Simulation summary

Within r2SCAN+rVV10 on r2SCAN geometries, a-SiOₓ with x = 1.5 and one extra Ca atom (total charge +1, EF halfway between the band edges, sample mean over cells with the metal at each cell's lowest-energy site) (remark: not checked against measurements; the glass is a bond-switching model; charge or spin leaves the guest in some cells; the glass settled further in some cells) is found to have a formation energy in the Ca-rich limit (bulk Ca reference) of -0.64 eV and an E_sol vs. isolated Ca atom of -2.87 eV.